First-principles data

Q: What does r2SCAN+rVV10 give for monoclinic Ge2BiSc3Te8 (space group No. 6) (uniaxial [010] strain of +0.5%)?
A: The E_strain is 0.124 meV/atom and the uniaxial stress (+ tensile, − compressive) is 0.290 GPa.

Q: What does SevenNet-l3i5 (machine-learned potential) give for RuZr5N5 (space group C2/m) (+3% uniaxial strain along [100])?
A: The E_strain is 7.275 meV/atom and the uniaxial stress (+ tensile, − compressive) is 4.972 GPa.

Task: estimate the r²SCAN result for monoclinic Pt2CuAl (space group No. 10) (ε = +2% along [001], all other strain components zero) (remark: doubtful).
Answer: E_strain 4.324 meV/atom

Q: What does MACE-MPA-0 (machine-learned potential) give for GeSi12C (space group R3m) (+1.5% biaxial strain in the (0001) plane)?
A: The E_strain is 5.021 meV/atom and the avg. in-plane stress (+ = tension) is 2.736 GPa.

Q: What does rVV10 give for C6N6O3 (space group P21) (+1.5% biaxial strain in the (001) plane)?
A: The E_strain is 0.228 meV/atom and the avg. in-plane stress (+ = tension) is 0.188 GPa.

Q: What does MACE-MPA-0 (machine-learned potential) give for trigonal Ca3Zn2Ga (space group No. 164) ((10-10) plane strained biaxially by +1%, remaining dimensions unchanged)?
A: The E_strain is 1.192 meV/atom and the avg. in-plane stress (+ = tension) is 0.750 GPa.

Q: What does PET-MAD-S 1.6+D3(BJ) (machine-learned potential) give for n = 3 Ruddlesden–Popper Sr4Ti3O10 (+3% [110]/[001] shear strain)?
A: The E_strain is 3.055 meV/atom and the shear stress component is 2.642 GPa.

Q: What does SevenNet-l3i5 (machine-learned potential) give for orthorhombic SnPtO4 (space group No. 65) (biaxial ε_∥ = +1.5%, (100) plane)?
A: The E_strain is 7.870 meV/atom and the avg. in-plane stress (+ = tension) is 6.705 GPa.

Q: What does CHGNet 0.3.0 (machine-learned potential) give for cubic AuCu (space group No. 221) (biaxial ε_∥ = +2.4%, (001) plane)?
A: The E_strain is -0.182 meV/atom and the avg. in-plane stress (+ = tension) is 0.036 GPa.

Task: estimate the rigid-ion Morse (force field) result for CaGe4O9 (space group C2) (-0.5% biaxial strain in the (010) plane).
Answer: E_strain 0.455 meV/atom and avg. in-plane stress (+ = tension) -1.110 GPa

Task: estimate the PET-OMAD-S+D3(BJ) (machine-learned potential) result for In2Al5GaTe4S4 (space group Cm) (+3.6% biaxial strain in the (100) plane, other dimensions held).
Answer: E_strain 17.43 meV/atom and avg. in-plane stress (+ = tension) 2.903 GPa

Q: What does PET-OMat-S (machine-learned potential) give for orthorhombic VPd3 (space group No. 69) ((001) plane strained biaxially by +2%, remaining dimensions unchanged)?
A: The E_strain is 12.30 meV/atom and the avg. in-plane stress (+ = tension) is 6.072 GPa.

Q: What does r²SCAN give for diboron trioxide-I (ε = +3% along [0001], all other strain components zero)?
A: The E_strain is 0.769 meV/atom and the uniaxial stress (+ tensile, − compressive) is 1.513 GPa.

Task: estimate the PET-MAD-S 1.6 (machine-learned potential) result for zinc-blende indium monophosphide (space group No. 216) (+6.75% [001]/[110] shear strain).
Answer: E_strain 14.75 meV/atom and shear stress component 2.850 GPa

Q: What does LDA give for Ag2PdO2 (space group Immm) (+1% biaxial strain in the (010) plane)?
A: The E_strain is 1.543 meV/atom and the avg. in-plane stress (+ = tension) is 1.829 GPa.

Q: What does MEAM (force field) give for hexagonal VCo3 (space group No. 194) (biaxial ε_∥ = -1%, (10-10) plane)?
A: The E_strain is 2.050 meV/atom and the avg. in-plane stress (+ = tension) is -2.975 GPa.